DFT results

Cl diffusion along the coincidence interface of Cu(001) with TiN(001) (lattices matched 13:9 by surface cells, in-plane rotation 33.7°, TiN lattice strained to fit by 1.5% and 1.5%) was studied in GGA-PBEsol (remark: the same calculation in r2SCAN missed its lab check; an idealized interface), where its vacancy-mediated migration barrier of substitutional Cl on Cu sites along [110], as an Cl–vacancy pair equals 0.92 eV and its vacancy-mediated migration barrier of substitutional Cl on Cu sites along [-110], as an Cl–vacancy pair equals 0.92 eV.